{"formula": "ordered Sn2Ge1.5Si0.5Pb", "sg": "R3m", "xc": "DFT (PBEsol)", "remark": "doubtful: the cell and its end members may not have kept one structure", "energy of mixing from Sn4Ge3Si3 and Sn4Ge3Pb3 in the R3m structure [meV/atom]": 50.90}